## cubic BiCu₃Co₄O₁₂ (space group No. 204)
r²SCAN+U results
calculated density: 7.56 g/cm3
DFT+SOC formation energy: -0.996 eV/atom

## SrLa4N5 (space group Immm)
DFT (r2SCAN) results
calculated density: 6.38 g/cm3